First-principles data

rhombohedral niobium disulfide (space group R-3m), 2D form, 1L nanosheet by PBEsol → work function 5.4 eV
SnSe2 (space group Fd-3m), (001) surface, 8.3 Å film by HSE06@PBE → EA 5.2 eV; vs measured: SnSe2 (P-3m1): electron affinity = 5.18 eV (n-type)